Calculated properties

- intermetallic Ti₅Ta₄Co (P4/mmm, no. 123): SOGGA11 N(E) within ~0.2 eV of E_F 1.508 states/eV per atom
- Zn₂Sn₂BiAsSb₂ (P1, no. 1), +1.2% axial strain in the [001] direction: PBEsol N(E) within ~0.2 eV of E_F 0.047 states/eV per atom, strain energy E_s 0.800 meV atom⁻¹, σ_uniaxial (tensile > 0) 0.742 GPa
- praseodymium nickel silicide (PrNiSi) (P4/nmm, no. 129): PBEsol N(E) within ~0.2 eV of E_F 2.378 states/eV per atom, spin polarisation in the vicinity of the Fermi level 72.23 %, maximum site-projected spin moment 1.965 μB
- intermetallic Ir₂Pt₃ (R-3m, no. 166): SCAN N(E) within ~0.2 eV of E_F 1.185 states/eV per atom
- Zr3Al4 (Immm): PBEsol N(E) within ~0.2 eV of E_F 0.426 states/eV per atom
- intermetallic Rh₃Sn₄ (R-3m, no. 166): HSEsol N(E) within ~0.2 eV of E_F 0.606 states/eV per atom
- intermetallic Pt₂AgIn₄ (R-3m, no. 166): HSE06 N(E) within ~0.2 eV of E_F 0.343 states/eV per atom
- intermetallic YNiMn (Pmma, no. 51): HSE06 N(E) within ~0.2 eV of E_F 0.479 states/eV per atom